When FeGa<sub>2</sub>Te<sub>4</sub> (P-42m) is calculated with MACE-MPA-0 (machine-learned potential) (remark: not the ground state), the volume is 31.2 Å³/atom.
We ran r²SCAN on TaMoSi (Fmmm) and found that its phonon-limited resistivity at 300 K is 61.9 μΩ cm.
When Cd<sub>3</sub>Hg<sub>2</sub>SeTe<sub>4</sub> (I-4m2) is calculated with CAM-B3LYP, the theoretical smallest direct gap is 2.856 eV.
When MgBeSe<sub>2</sub> (P-4m2) is calculated with PBEsol, the elastic Debye temperature is 312.8 K.